Simulation summary

HSE predicts that MnGe2 in I4/mcm, No. 140 has a magnetic moment of 0.89 μB per atom.

r²SCAN gives the (11-20) facet of MgLa2VO6 in R-3, No. 148 (slab thickness = 11.1 Å) a magnetic moment of 0.10 μB per atom.

optPBE-vdW predicts that a nanosheet of HoSI in Pmmn, No. 59 (1 ML) has a magnetic moment of 1.33 μB per atom.

PBEsol+U gives NiWO4 in P21/c, No. 14 a magnetic moment of 0.33 μB per atom.

HISS gives the (001) facet of gamma-MnO2 in C2/m, No. 12 (slab thickness = 15.0 Å) (remark: not the ground state) a magnetic moment of 1.00 μB per atom.

HSE predicts that the (010) facet of Co6Al5Ge in Cmmm, No. 65 (slab thickness = 6.0 Å) has a magnetic moment of 0.59 μB per atom.

GGA-PBEsol gives the (100) facet of KNa2CrO4 in I-42m, No. 121 (slab thickness = 14.4 Å) a magnetic moment of 0.12 μB per atom.

GGA-PBEsol gives MgPt2Ni in I4/mmm a magnetic moment of 0.25 μB per atom.

HSE gives a (001) film of Sc2Zr2N3 (about 11 Å thick (on the ordered crystal's own axes), with Ti for the outermost Zr) a magnetic moment of 0.23 μB per atom.

r²SCAN predicts that FeCo4Pt6Cu in Pmm2 has a magnetic moment of 1.13 μB per atom.

HSE gives La3CrAl3Ge2 in P-62m a magnetic moment of 0.34 μB per atom.

r²SCAN gives the (110) facet of MnPd3Ga2 in P4/mmm, No. 123 (slab thickness = 4.4 Å) a magnetic moment of 0.76 μB per atom.